the gas-phase dissociative electron attachment e⁻ + AcOMe → CH3OCO⁻ + CH3, parent molecule: methyl acetate / r²SCAN-D4//ωB97X-D3(BJ) (remark: not checked against measurements) / thermochemical threshold energy at 0 K 2.60 eV
amorphous SiO2 surface with 1.4 free OH/nm², etch step (*O)3SiF + HF(g) → (*O)2SiF2 + *OH (HF breaking the Si-O back bond), at the Si that starts bonded to F at 1.58, O at 1.63, O at 1.63 and O at 1.65 Å, whose 1.65 Å bond breaks, 1.45 nm² cell / r²SCAN+rVV10 (remark: one patch of a glass that a learned potential made; one site of one small amorphous model; other bonds change too; the surface is metastable, as it has a lower form) / calculated gap of the thin slab with its surface states (at the transition state) 5.52 eV / calculated gap of the thin slab with its surface states (with the products adsorbed) 5.87 eV
interstitial H in amorphous In2O3, charge -1, as a hydroxyl whose O is bonded to In at 2.20 Å, In at 2.21 Å, In at 2.36 Å, with the next O 1.69 Å from H / DFT-r2SCAN (remark: a learned potential made the glass; this method's wavenumbers just missed their lab check) / harmonic O-H stretch wavenumber 3232 cm-1 / O-H bond length 0.989 Å / Bader charge of H 0.58 e
theta-Al2O3, (V(O)–V(Al)) defect complex, charge 0, spin 1/2, on the Al site with 4 O at a mean 1.77 Å and the O site with 3 Al at a mean 1.83 Å, about Cs symmetry, nucleus: Al with 4 O at 1.73 to 1.80 Å, 3.21 Å from the atom with the most spin / r²SCAN on HSE06 geometries / net spin on the atom (in its Voronoi cell) -0.001 electrons